DFT results

Crystal & Case & Theory & Remark & Result \\
\hline
amorphous SiO2 with 4.1×10¹⁴ OH/cm² & reaction [C4H12NSi]* + CoCp(CO)2 → [C4H12NSi]Co(C5H5)(CO)* + CO (CoCp(CO)2 = dicarbonyl(cyclopentadienyl)cobalt) at a full inhibitor layer of bis(dimethylamino)dimethylsilane (bound by SiMe2(NMe2)2 + H* → SiC4H12N* + C2H7N; 2.1 per nm²), less one molecule per cell,, supercell area of 1.45 nm² & r2SCAN+rVV10 & one patch of a glass that a learned potential made; the reference layer relaxed to a lower form; the slab has a lower form & interatomic distance between the reacting cobalt and nitrogen atoms at the transition state 2.15 Å; interatomic distance between the reacting cobalt and carbon atoms at the transition state 2.35 Å \\
pristine Ru(0001) & reaction Hf(NMe2)4 → C8H23HfN4* + H* (by C-H scission; Hf(NMe2)4 = tetrakis(dimethylamido)hafnium) at a full inhibitor layer of (diethylamino)trimethylsilane (bound by SiMe3(NEt2) → SiC7H18N* + ½ H2; 1.9 per nm²), less one molecule per cell,, supercell area of 1.57 nm² & r2SCAN+rVV10 & not checked against measurements & adsorbed-product state energy with respect to the isolated reactants -3.88 eV \\